Calculated properties

the gas-phase dissociation SnF4(OH2)⁺ (in loosely held pieces) → SnF4⁺ + H2O by ωB97M-V//ωB97X-D3(BJ) (remark: not checked against measurements; DFT may falsely share the charge between the ion's pieces) => E_diss at 0 K 2.75 eV
unimolecular decomposition of the free VF5 cation to F + VF4⁺ by ωB97M-V//ωB97X-D3(BJ) (remark: not checked against measurements) => E_diss at 0 K 0.15 eV
gas-phase dissociation Si(CH2SiMe3)Cl3⁻ → Si(CH2SiMe3)Cl2⁻ + Cl by ωB97M-V//ωB97X-D3(BJ) (remark: not checked against measurements) => E_diss at 0 K 2.82 eV
gas-phase dissociation Mo(NCMe)⁻ → Mo⁻ + MeCN, NCMe: acetonitrile by ωB97M-V//ωB97X-D3(BJ) (remark: not checked against measurements; a ground state's spin is unsure) => E_diss at 0 K 0.58 eV
unimolecular dissociation pathway TiCl3(NSi2H6)⁻ → NSi2H6⁻ + TiCl3 in vacuum by ωB97M-V//ωB97X-D3(BJ) (remark: not checked against measurements) => E_diss at 0 K 3.34 eV
gas-phase dissociation i-C3F7I⁺ → CF3CFICF2 + F⁺, parent molecule: heptafluoro-2-iodopropane by ωB97M-V//ωB97X-D3(BJ) (remark: not checked against measurements) => E_diss at 0 K 12.45 eV
the gas-phase dissociation NbF2Cl3⁻ → NbFCl3 + F⁻ by ωB97M-V//ωB97X-D3(BJ) (remark: not checked against measurements) => E_diss at 0 K 4.54 eV
unimolecular decomposition of the free ClOF cation to F + ClO⁺ by ωB97M-V//ωB97X-D3(BJ) (remark: not checked against measurements) => E_diss at 0 K 1.70 eV
loss of PH3⁺ from gaseous W(CO)5(PH3)⁺ to leave neutral W(CO)5 by ωB97M-V//ωB97X-D3(BJ) (remark: not checked against measurements; far from the other functionals) => E_diss at 0 K 3.96 eV
the gas-phase dissociation BH3(py)⁺ → BH2(py)⁺ + H, py: pyridine by ωB97M-V//ωB97X-D3(BJ) (remark: not checked against measurements) => E_diss at 0 K 0.57 eV
the gas-phase dissociation SiEt⁺ → Si⁺ + C2H5 by ωB97M-V//ωB97X-D3(BJ) (remark: not checked against measurements) => E_diss at 0 K 4.16 eV
gas-phase dissociation ZrEtCl2⁻ (rearranged) → ZrEtCl⁻ + Cl by ωB97M-V//ωB97X-D3(BJ) (remark: not checked against measurements; a ground state's spin is unsure) => E_diss at 0 K 5.52 eV